Calculated properties

Q: What does r²SCAN ΔSCF give for Si on B's site next to interstitial H in BN (space group F-43m) (charge 0, atom: B with 4 N at 1.57 to 1.60 Å, 1.6 Å from the defect) (remark: such values missed their lab check, which had only other elements)?
A: The B 1s BE shift vs. pristine crystal is 0.25 eV, the B 1s BE shift due to initial-state effects, relative to the perfect lattice is 0.37 eV and the final-state term of the B 1s CLS (referenced to the defect-free bulk) is -0.12 eV.

Task: estimate the PBEsol ΔSCF on r²SCAN geometries result for B on Si's site next to interstitial Ni in diamond cubic Si (space group Fd-3m) (charge -1, atom: B with 1 Ni at 2.02 Å and 4 Si at 2.03 to 2.14 Å, part of the defect) (remark: such values missed their lab check, which had only other elements; one k-point can split like atoms by about 0.3 eV).
Answer: B 1s XPS chemical shift vs. B on the Si site (q = -1) 0.23 eV

Q: What does PBEsol ΔSCF on r²SCAN geometries give for the (B$_{\mathrm{Si}}$ + P$_{\mathrm{Si}}$) complex in α-quartz SiO$_2$ (charge 0, atom: B with 3 O at 1.37 to 1.38 Å, part of the defect) (remark: such values missed their lab check, which had only other elements)?
A: The B 1s XPS chemical shift vs. B on the Si site (q = -1) is 1.27 eV.

Task: estimate the r²SCAN ΔSCF result for the (B$_{\mathrm{Al}}$ + H$_{\mathrm{i}}$) complex in AlN (charge -1, atom: B with 1 H at 1.22 Å and 3 N at 1.63 to 1.64 Å, part of the defect) (remark: such values missed their lab check, which had only other elements).
Answer: B 1s XPS chemical shift vs. B on the Al site (q = 0) -1.41 eV, B 1s initial-state CLS vs. B_Al (q = 0) -1.37 eV and final-state component of the B 1s CLS (vs. B_Al with q = 0) -0.04 eV

Task: estimate the r²SCAN ΔSCF on r²SCAN+rVV10 geometries result for a B atom (in B2H6; bonded to 3 H, and to Ge of the surface) of reacted B2H6 (rearranged) on bare Ge(100) in the p(2×2) buckled-dimer reconstruction (coverage 0.78 per nm²) (remark: not checked against measurements; other products may be lower).
Answer: B 1s XPS chemical shift referenced to the B atom bonded to B and 4 H in the free B$_2$H$_6$ molecule -3.68 eV, B 1s chemical shift in the initial-state approximation, referenced to boron bonded to 4 H and one B in the free B$_2$H$_6$ molecule -0.68 eV and ΔBE_final-state(B 1s) vs. B bonded to 4 H and B in B$_2$H$_6$(g) -3.00 eV

Task: estimate the r²SCAN ΔSCF result for the (B$_{\mathrm{Si}}$ + H$_{\mathrm{i}}$) complex in β-Si$_3$N$_4$ (space group P6$_3$/m, #176) (charge 0, atom: B with 3 N at 1.47 to 1.52 Å, part of the defect) (remark: such values missed their lab check, which had only other elements).
Answer: B 1s XPS chemical shift vs. B on the Si site (q = -1) 0.65 eV, B 1s initial-state CLS vs. B_Si (q = -1) 0.64 eV and final-state component of the B 1s CLS (vs. B_Si with q = -1) 0.01 eV

Task: estimate the HSE06 ΔSCF on r²SCAN geometries result for the (B$_{\mathrm{Ge}}$ + H$_{\mathrm{i}}$) complex in zinc-blende Si$_{0.5}$Ge$_{0.5}$ (space group F$\bar{4}$3m, #216) (an ordered alloy, charge 0, atom: B with 1 H at 1.35 Å and 3 Si at 2.07 Å, part of the defect) (remark: such values missed their lab check, which had only other elements; one k-point can split like atoms by about 0.3 eV).
Answer: B 1s XPS chemical shift vs. B on the Ge site (q = -1) 0.95 eV

Q: What does HSE06 ΔSCF on r²SCAN+rVV10 geometries give for a B atom (in BCl2; bonded to 2 Cl, and to O of the surface) of the adsorbed product of the step O-H* + BCl3 → O-BCl2* + HCl on hydroxylated (0001) surface of α-Al$_2$O$_3$ with a bridging OH density of 15.3 nm⁻² (coverage 0.73 per nm²) (remark: not checked against measurements; the product may have lower forms; less sure, as electrons probably drifted into a level that the hole pulls down)?
A: The B 1s BE shift from B with 3 bonded Cl neighbors in BCl$_3$ vapor is -2.46 eV.

Q: What does r²SCAN ΔSCF give for a B$_{\mathrm{i}}$ center in baddeleyite-type HfO$_2$ (charge +1, atom: B with 2 O at 1.41 to 1.43 Å and 3 Hf at 2.45 to 2.67 Å, part of the defect) (remark: such values missed their lab check, which had only other elements)?
A: The B 1s XPS chemical shift vs. B on the Hf site (q = -1) is -1.50 eV, the B 1s initial-state CLS vs. B_Hf (q = -1) is -0.55 eV and the final-state component of the B 1s CLS (vs. B_Hf with q = -1) is -0.95 eV.

Task: estimate the PBEsol ΔSCF on r²SCAN geometries result for the (B$_{\mathrm{Ga}}$ + O$_{\mathrm{As}}$) complex in GaAs (charge -1, atom: B with 1 O at 1.31 Å and 2 As at 2.13 Å, part of the defect) (remark: such values missed their lab check, which had only other elements; one k-point can split like atoms by about 0.3 eV).
Answer: B 1s XPS chemical shift vs. B on the Ga site (q = 0) 0.21 eV

Q: What does PBEsol ΔSCF on r²SCAN geometries give for the (B$_{\mathrm{Si}}$ + C$_{\mathrm{i}}$) complex in 4H-SiC (space group P6$_3$mc, #186) (4H polytype, charge +1, on the Si site with 4 C at 1.88 to 1.89 Å, atom: B with 3 C at 1.46 to 1.57 Å, part of the defect) (remark: such values missed their lab check, which had only other elements)?
A: The B 1s XPS chemical shift vs. B on the Si site (q = -1) is 0.57 eV.

Task: estimate the RPBE ΔSCF on r²SCAN+rVV10 geometries result for a B atom (in B2H5; bonded to 3 H and B, and to 2 Ru of the surface) of reacted B2H6 (split into B2H5 (on Ru) and H (on Ru)) on bare Ru(0001) surface (coverage 0.99 per nm²) (remark: not checked against measurements; other products may be lower).
Answer: E$_B$(B 1s) + Φ(adsorbate-free surface) − E$_B$(B 1s, B bonded to 4 H and B in B$_2$H$_6$ gas) -2.92 eV

Q: What does HSE06 ΔSCF on r²SCAN geometries give for a Ge$_{\mathrm{B}}$ center in cubic BAs (space group F$\bar{4}$3m, #216) (charge +1, atom: B with 4 As at 2.05 to 2.08 Å, 3.4 Å from the defect) (remark: such values missed their lab check, which had only other elements)?
A: The B 1s BE shift vs. pristine crystal is 0.45 eV.

Task: estimate the r²SCAN ΔSCF on r²SCAN+rVV10 geometries result for a B atom (bonded to 3 F, and to O of the surface) of intact adsorbed BF3 on TiN(111), with a full layer of O in the places of the next N, and H on one O in three (coverage 1.08 per nm²) (remark: not checked against measurements; an idealized termination).
Answer: boron 1s core-electron binding energy shift (ΔCEBE) from B bonded to 3 F in gaseous BF$_3$, after addition of the work function of the surface without adsorbate -5.26 eV, initial-state B 1s binding energy shift (vs. B bound to 3 F in gaseous BF$_3$, work function of the adsorbate-free surface added) -1.99 eV and screening contribution ΔE$_{scr}$ to the B 1s XPS shift from B with 3 F nearest neighbours in BF$_3$ vapour, after adding the surface's pre-adsorption work function -3.27 eV

Q: What does RPBE ΔSCF on r²SCAN+rVV10 geometries give for a B atom (in B2H6; bonded to 4 H, and to Ta of the surface) of reacted B2H6 (rearranged) on distorted, bare (100) slab of cubic TaN (coverage 0.65 per nm²) (remark: not checked against measurements; the thin slab distorts; the surface is metastable, as it has a lower form; the slab is probably too thin, so it may be 0.4 eV off; other products may be lower)?
A: The E$_B$(B 1s) + Φ(adsorbate-free surface) − E$_B$(B 1s, B bonded to 4 H and B in B$_2$H$_6$ gas) is -4.02 eV.

Q: What does HSE06 ΔSCF on r²SCAN geometries give for the (B$_{\mathrm{Si}}$ + H$_{\mathrm{i}}$) complex in orthorhombic Si$_2$N$_2$O (space group Cmc2$_1$, #36) (charge 0, atom: B with 3 N at 1.48 to 1.49 Å, part of the defect) (remark: such values missed their lab check, which had only other elements)?
A: The B 1s XPS chemical shift vs. B on the Si site (q = -1) is 0.45 eV.